Calculated properties

Q: What does r2SCAN + spin-orbit coupling give for Rb2SiH2F4 [C2/m, no. 12]?
A: The VB spin splitting is 0.00 meV, the coefficient α of the SOC-induced valence-band spin splitting is 0.00 eV Å, the conduction-band spin splitting is 0.00 meV and the k-linear conduction-band spin-splitting coefficient is 0.00 eV Å.